DFT results

rev-vdW-DF2 run on the reaction Ir(CH3NC(CH3)NCH2)* → Ir* + CH3NC(CH3)NCH2* on Al/Ir-terminated IrAl(110) (remark: this method missed its lab check; the barrier may be too low, as DFT didn't follow the whole path) finished: forward activation barrier from the adsorbed reactant = 0.95 eV
r2SCAN+rVV10//rev-vdW-DF2 run on CH3C(CH)C(CH3)CHO* → CH3C(C)C(CH3)CHO* + H* on Ru(10-15) (remark: the same calculation in rev-vdW-DF2 missed its lab check) finished: forward activation barrier from the adsorbed reactant = 0.08 eV
r2SCAN+rVV10//rev-vdW-DF2 run on the reaction Ni(CH2CHCH2)(Cp)* → Ni(cyclo[CCHCHCHCH])(CH2CHCH2)* + H* on Al/Ni-terminated NiAl(110) precovered with 2.1 CH2CHCH2 per nm², 0.94 nm² cell (remark: the same calculation in rev-vdW-DF2 missed its lab check on clean surfaces' barriers) finished: forward activation barrier from the adsorbed reactant = 1.21 eV, TS energy vs. gas-phase reactant = 0.42 eV, transition-state destabilisation relative to the clean surface, both energies referenced to the gas (positive = less stable) = 0.40 eV
optB88-vdW//rev-vdW-DF2 run on CHC* → C2* + H* on Ir(111) (remark: the same calculation in rev-vdW-DF2 missed its lab check) finished: forward activation barrier from the adsorbed reactant = 1.53 eV